Calculations on the lithium gold chloride LiAuCl<sub>2</sub> (space group P4<sub>2</sub>/mcm) with r2SCAN+rVV10 yield a mass density of 4.56 g/cm3, an E<sub>compound</sub> − E<sub>competing</sub> phases of 133 meV atom⁻¹ and a cohesive energy of 3.11 eV per atom.
With r²SCAN, we obtain for Y<sub>2</sub>Ca<sub>2</sub>SiS<sub>3</sub> (space group Pmmn) a mass density of 3.31 g/cm3, a cohesive energy of 5.09 eV per atom and an electronic density of states at the Fermi level N(E<sub>F</sub>) of 0.032 per eV per atom.
With GGA-PBE, we obtain for RbSbS<sub>2</sub> (space group P-1) a mass density of 3.50 g/cm3, an E<sub>compound</sub> − E<sub>competing</sub> phases of 15 meV atom⁻¹ and a cohesive energy of 3.13 eV per atom.
Calculations on In2WO6 (space group P42/mnm) with r²SCAN yield a mass density of 7.62 g/cm3, an E<sub>compound</sub> − E<sub>competing</sub> phases of 22 meV atom⁻¹ and a cohesive energy of 5.35 eV per atom.
With r²SCAN, we obtain for the calcium lanthanum sulfide CaLa<sub>2</sub>S<sub>4</sub> (space group Cmc2<sub>1</sub>) a mass density of 4.01 g/cm3 and a cohesive energy of 5.57 eV per atom. As measured, CaLa2S4 (I-43d) has a density of 4.61 g/cm³.
With r2SCAN+D4, we obtain for CdZnO<sub>4</sub>H<sub>4</sub> (space group Pc) a mass density of 4.59 g/cm3 and an E<sub>compound</sub> − E<sub>competing</sub> phases of 34 meV atom⁻¹.
With r2SCAN+rVV10, we obtain for KCdBi intermetallic (space group P4/nmm) a mass density of 6.05 g/cm3, an E<sub>compound</sub> − E<sub>competing</sub> phases of 6 meV atom⁻¹, a cohesive energy of 2.02 eV per atom and an electronic density of states at the Fermi level N(E<sub>F</sub>) of 0.07 per eV per atom.
With r2SCAN+rVV10, we obtain for the cesium thallium bromide Cs<sub>4</sub>TlBr<sub>5</sub> (space group R-3m) a mass density of 5.09 g/cm3, an E<sub>compound</sub> − E<sub>competing</sub> phases of 13 meV atom⁻¹ and a cohesive energy of 3.11 eV per atom.
With GGA-PBE, we obtain for Mo a mass density of 10.09 g/cm3, an E<sub>compound</sub> − E<sub>competing</sub> phases of 2 meV atom⁻¹, a cohesive energy of 6.31 eV per atom and an electronic density of states at the Fermi level N(E<sub>F</sub>) of 0.61 per eV per atom. In the lab, it shows a density of 10.28 g/cm³ and a cohesive energy of 6.82 eV per atom (bcc).
Calculations on the sodium barium iron oxide NaBaFe<sub>2</sub>O<sub>6</sub> (space group P4/mmm) with r²SCAN yield a mass density of 5.46 g/cm3, an E<sub>compound</sub> − E<sub>competing</sub> phases of 133 meV atom⁻¹, a cohesive energy of 4.70 eV per atom and an electronic density of states at the Fermi level N(E<sub>F</sub>) of 0.29 per eV per atom.
With r²SCAN, we obtain for CoCu<sub>3</sub>Al<sub>6</sub> intermetallic (space group P3m1) a mass density of 4.82 g/cm3, an E<sub>compound</sub> − E<sub>competing</sub> phases of -18 meV atom⁻¹, a cohesive energy of 4.11 eV per atom and an electronic density of states at the Fermi level N(E<sub>F</sub>) of 0.17 per eV per atom.
With r²SCAN, we obtain for CoNiAl<sub>2</sub> intermetallic (space group P4/mmm) a mass density of 6.09 g/cm3, an E<sub>compound</sub> − E<sub>competing</sub> phases of -7 meV atom⁻¹, a cohesive energy of 4.75 eV per atom and an electronic density of states at the Fermi level N(E<sub>F</sub>) of 0.21 per eV per atom.
Calculations on the lanthanum rhodium telluride La<sub>5</sub>RhTe<sub>4</sub> (space group R-3m) with r²SCAN yield a mass density of 6.55 g/cm3, an E<sub>compound</sub> − E<sub>competing</sub> phases of 66 meV atom⁻¹, a cohesive energy of 4.97 eV per atom and an electronic density of states at the Fermi level N(E<sub>F</sub>) of 0.49 per eV per atom.
Calculations on KFeN (space group P4/nmm) with r2SCAN+rVV10 yield a mass density of 3.06 g/cm3, a cohesive energy of 3.66 eV per atom and an electronic density of states at the Fermi level N(E<sub>F</sub>) of 0.374 per eV per atom.
With r²SCAN, we obtain for the yttrium platinum silicide Y<sub>2</sub>PtSi<sub>3</sub> (space group P6/mmm) a mass density of 6.49 g/cm3, an E<sub>compound</sub> − E<sub>competing</sub> phases of -91 meV atom⁻¹, a cohesive energy of 5.74 eV per atom and an electronic density of states at the Fermi level N(E<sub>F</sub>) of 0.36 per eV per atom.
Calculations on Th3NiIr2Ga3 (space group P-62m) with r²SCAN yield a mass density of 12.34 g/cm3, an E<sub>compound</sub> − E<sub>competing</sub> phases of -9 meV atom⁻¹, a cohesive energy of 5.91 eV per atom and an electronic density of states at the Fermi level N(E<sub>F</sub>) of 0.62 per eV per atom.
With r²SCAN, we obtain for Hg<sub>3</sub>S<sub>2</sub>F<sub>2</sub> (space group I2<sub>1</sub>3) a mass density of 8.53 g/cm3, an E<sub>compound</sub> − E<sub>competing</sub> phases of -52 meV atom⁻¹ and a cohesive energy of 2.19 eV per atom. As measured, Hg3S2F2 (I213) has a density of 8.68 g/cm³ (powder, X-ray density).
With GGA-PBE, we obtain for Sc2O3 (space group R-3c) a mass density of 3.85 g/cm3 and a cohesive energy of 7.03 eV per atom. Experiment gives Sc2O3 (Ia-3) a density of 3.86 g/cm³ (calculated theoretical (pore-free) density) and a cohesive energy of 7.07 eV per atom (heats of formation).
With r2SCAN+U, we obtain for the chromium fluoride Cr<sub>5</sub>F<sub>12</sub> (space group C222) a mass density of 3.44 g/cm3 and an E<sub>compound</sub> − E<sub>competing</sub> phases of 85 meV atom⁻¹.
Calculations on Cs<sub>2</sub>Ge<sub>2</sub>I<sub>3</sub>Br<sub>3</sub> (space group R3m) with r2SCAN+rVV10 yield a mass density of 4.42 g/cm3, an E<sub>compound</sub> − E<sub>competing</sub> phases of 11 meV atom⁻¹ and a cohesive energy of 2.92 eV per atom.
With r²SCAN, we obtain for the strontium cerium nitride SrCeN<sub>2</sub> (space group R3m) a mass density of 6.11 g/cm3, an E<sub>compound</sub> − E<sub>competing</sub> phases of 75 meV atom⁻¹, a cohesive energy of 5.16 eV per atom and an electronic density of states at the Fermi level N(E<sub>F</sub>) of 0.29 per eV per atom.
Calculations on TiS3 (space group P21/m) with GGA-PBE yield a mass density of 2.87 g/cm3, an E<sub>compound</sub> − E<sub>competing</sub> phases of -8 meV atom⁻¹ and a cohesive energy of 4.60 eV per atom. When it is measured, the density is 3.25 g/cm³ (x-ray).
With r²SCAN, we obtain for HfNi<sub>5</sub> intermetallic (space group F-43m) a mass density of 10.82 g/cm3, an E<sub>compound</sub> − E<sub>competing</sub> phases of 19 meV atom⁻¹, a cohesive energy of 5.25 eV per atom and an electronic density of states at the Fermi level N(E<sub>F</sub>) of 0.71 per eV per atom.
Calculations on NaLaMg4P4 (space group P2/c) with r²SCAN yield a mass density of 2.86 g/cm3, an E<sub>compound</sub> − E<sub>competing</sub> phases of -26 meV atom⁻¹ and a cohesive energy of 3.57 eV per atom.
With r2SCAN+U, we obtain for MgVB<sub>2</sub>O<sub>6</sub> (space group R-3) a mass density of 3.59 g/cm3 and an E<sub>compound</sub> − E<sub>competing</sub> phases of 27 meV atom⁻¹.
With GGA-PBE, we obtain for the potassium aluminum sulfide KAlS<sub>2</sub> (space group C2) (ISPIN = 1) a mass density of 2.07 g/cm3 and a cohesive energy of 3.84 eV per atom.
With r²SCAN, we obtain for the barium nickel niobium oxide Ba<sub>2</sub>NiNbO<sub>6</sub> (space group R-3m) a mass density of 6.25 g/cm3, an E<sub>compound</sub> − E<sub>competing</sub> phases of 26 meV atom⁻¹ and a cohesive energy of 5.91 eV per atom.
Calculations on BaGdCuTe3 (space group Cmcm) with r²SCAN yield a mass density of 6.42 g/cm3 and a cohesive energy of 4.26 eV per atom.
Calculations on Cs<sub>3</sub>CoO<sub>5</sub> (space group Immm) with r2SCAN+U yield a mass density of 4.18 g/cm3 and an E<sub>compound</sub> − E<sub>competing</sub> phases of 218 meV atom⁻¹.
Calculations on SmMo2Si2C (space group P4/mmm) with r²SCAN yield a mass density of 7.17 g/cm3, an E<sub>compound</sub> − E<sub>competing</sub> phases of 22 meV atom⁻¹ and an electronic density of states at the Fermi level N(E<sub>F</sub>) of 0.46 per eV per atom.
Calculations on Cs3CoFeO5 (space group Pc) with r2SCAN+rVV10 yield a mass density of 5.01 g/cm3, an E<sub>compound</sub> − E<sub>competing</sub> phases of 39 meV atom⁻¹ and a cohesive energy of 4.26 eV per atom.
With r2SCAN+rVV10, we obtain for the copper tin telluride Cu<sub>2</sub>SnTe<sub>3</sub> (space group Cc) a mass density of 6.16 g/cm3, an E<sub>compound</sub> − E<sub>competing</sub> phases of 19 meV atom⁻¹ and a cohesive energy of 3.36 eV per atom. In the lab, Cu2SnTe3 (tetragonal) shows a density of 6.21 g/cm³.